Computed values

Task: estimate the r2SCAN result for Y2RhIrZn [Imm2].
Answer: bare plasma frequency ωpl 4.02 eV, √⟨v_F²⟩ 5.09 ×10⁵ m/s, resistivity–mean free path product (ρλ) 16.3 ×10⁻¹⁶ Ω m², ħω_p,min 3.46 eV, highest plasma frequency ωp in any direction 4.96 eV and ρλ product along the best axis 11.1 ×10⁻¹⁶ Ω m²

Task: estimate the r2SCAN result for Nb3IrPt2 [P4/mmm, no. 123].
Answer: distance between the nearest niobium and iridium atoms 2.78 Å, shortest Nb–Nb bond length 2.82 Å and shortest Pt–Pt bond length 2.82 Å

Task: estimate the r²SCAN+U shifted to the HSE06 gap result for FrMnF4·2H2O [C2/c, no. 15].
Answer: photon energy hν at the 1 per micron onset of direct absorption 4.20 eV, computed offset of the absorption onset above the band gap 0.07 eV, photon energy hν at the 10 per micron onset of direct absorption 6.71 eV, direct optical absorption coefficient α at λ = 589 nm 0.00 per μm and limiting efficiency of a 0.5-micrometre-thick solar cell based on the direct absorption spectrum 0.0 %

Task: estimate the r²SCAN shifted to the HSE06 gap result for Ba3Sr3PuO8 [R-3m, no. 166].
Answer: photon energy hν at the 1 per micron onset of direct absorption 3.32 eV, computed offset of the absorption onset above the band gap 0.17 eV, photon energy hν at the 10 per micron onset of direct absorption 5.96 eV, direct optical absorption coefficient α at λ = 589 nm 0.00 per μm and limiting efficiency of a 0.5-micrometre-thick solar cell based on the direct absorption spectrum 1.6 %

Task: estimate the HSE06 result for BaZnSn2F8 [P-1, no. 2].
Answer: computed minimum direct band gap 4.71 eV, computed SOC-corrected band gap 4.61 eV and computed lowest direct bandgap including spin-orbit interaction 4.69 eV

Q: What does r²SCAN+rVV10 give for Ag2AlTeSe4 [P1, no. 1]?
A: The resistivity–mean free path product along the worst axis is 109 ×10⁻¹⁶ Ω m².

Task: estimate the r²SCAN+rVV10 result for Ba4Pt [P2/m].
Answer: resistivity–mean free path product along the worst axis 81.3 ×10⁻¹⁶ Ω m² and spin polarization of the current -3 %

Task: estimate the r2SCAN result for Gd3Bi2O8 [Cm].
Answer: magnetic moment 0.00 μB per atom

Q: What does r2SCAN give for MgAg3ZnAl [Cmcm, no. 63]?
A: The enthalpy of formation is -0.09 eV atom⁻¹.

Q: What does r2SCAN give for SrPtO3 [P63mc, no. 186]?
A: The ΔE(VB1–VB2) is 0.11 eV.

Task: estimate the r2SCAN result for L21 Ni2CuSn.
Answer: interband ε2 at 3 eV 9.5 and interband ε2 at 5 eV 7.4

Q: What does r2SCAN give for Ta4GeC2P [P-6m2, no. 187]?
A: The bare plasma frequency ωpl is 4.36 eV, the √⟨v_F²⟩ is 6.26 ×10⁵ m/s, the resistivity–mean free path product (ρλ) is 17.5 ×10⁻¹⁶ Ω m², the ħω_p,min is 4.27 eV, the highest plasma frequency ωp in any direction is 4.55 eV and the ρλ product along the best axis is 15.9 ×10⁻¹⁶ Ω m².